DFT results

r2SCAN shifted to the HSE06 gap predicts that Ac2PH2Br (P-3m1, trigonal) has a refractive index at long wavelengths of 2.56, an electronic permittivity of 6.54, a refractive index at 589 nm of 2.81, a birefringence at long wavelengths of 0.068, a birefringence at 589 nm of 0.087 and an onset of direct absorption at 1 per μm of 2.68 eV.
r2SCAN shifted to the HSE06 gap gives Y2GdSbO7 (Cmcm, orthorhombic) a refractive index at long wavelengths of 1.94, an electronic permittivity of 3.76, a refractive index at 589 nm of 1.97, a birefringence at long wavelengths of 0.006, a birefringence at 589 nm of 0.006 and a Abbe number of 44.
r2SCAN+U shifted to the HSE06 gap gives Li2CoS2O8 (P2_1/c, monoclinic) a refractive index at long wavelengths of 1.60, an electronic permittivity of 2.56, a refractive index at 589 nm of 1.61, a birefringence at long wavelengths of 0.008, a birefringence at 589 nm of 0.009 and a Abbe number of 69.
r2SCAN shifted to the HSE06 gap gives Li2ZrGeSe4 (P2/m) a refractive index at long wavelengths of 3.25, an electronic permittivity of 10.6, a refractive index at 589 nm of 4.59, a birefringence at long wavelengths of 0.716, a birefringence at 589 nm of 2.930 and an onset of direct absorption at 1 per μm of 1.48 eV.
r2SCAN shifted to the HSE06 gap gives Cs3MoReO8 (R3m) a refractive index at long wavelengths of 1.78, an electronic permittivity of 3.17, a refractive index at 589 nm of 1.81, a birefringence at long wavelengths of 0.002, a birefringence at 589 nm of 0.003 and a Abbe number of 36.
r2SCAN+rVV10 shifted to the HSE06 gap predicts that CaCsAsS4 (P2_1/m, monoclinic) has a refractive index at long wavelengths of 2.10, an electronic permittivity of 4.42, a refractive index at 589 nm of 2.18, a birefringence at long wavelengths of 0.064, a birefringence at 589 nm of 0.083 and a Abbe number of 17.
r2SCAN+rVV10 shifted to the HSE06 gap predicts that Np2PaTl2Se6 (C2/m, monoclinic) has a refractive index at long wavelengths of 2.58, an electronic permittivity of 6.64, a refractive index at 589 nm of 3.11, a birefringence at long wavelengths of 0.252, a birefringence at 589 nm of 0.788 and an onset of direct absorption at 1 per μm of 2.07 eV.
r2SCAN shifted to the HSE06 gap predicts that Zn2MgP2 (P-3m1, trigonal) has a refractive index at long wavelengths of 3.18, an electronic permittivity of 10.1, a refractive index at 589 nm of 3.56, a birefringence at long wavelengths of 0.031, a birefringence at 589 nm of 0.042 and an onset of direct absorption at 1 per μm of 2.75 eV.
r2SCAN+rVV10 shifted to the HSE06 gap predicts that Cs3RbPo2 (P-4m2) has a refractive index at long wavelengths of 1.97, an electronic permittivity of 3.89, a refractive index at 589 nm of 2.15, a birefringence at long wavelengths of 0.001, a birefringence at 589 nm of 0.001 and an onset of direct absorption at 1 per μm of 2.55 eV.
r2SCAN shifted to the HSE06 gap predicts that InBiSr2O6 (Pn-3, cubic) has a refractive index at long wavelengths of 2.10, an electronic permittivity of 4.41, a refractive index at 589 nm of 2.23, an onset of direct absorption at 1 per μm of 2.63 eV, a theoretical onset above band gap of 0.61 eV and an onset of direct absorption at 10 per μm of 3.02 eV.
r2SCAN+rVV10 shifted to the HSE06 gap predicts that TiAgNaCl6 (P312, trigonal) has a refractive index at long wavelengths of 2.02, an electronic permittivity of 4.10, a refractive index at 589 nm of 2.30, a birefringence at long wavelengths of 0.086, a birefringence at 589 nm of 0.231 and an onset of direct absorption at 1 per μm of 2.40 eV.
r2SCAN+rVV10 shifted to the HSE06 gap gives HfHTeBr (R3m, rhombohedral) a refractive index at long wavelengths of 2.89, an electronic permittivity of 8.36, a refractive index at 589 nm of 3.28, a birefringence at long wavelengths of 0.303, a birefringence at 589 nm of 0.566 and an onset of direct absorption at 1 per μm of 2.54 eV.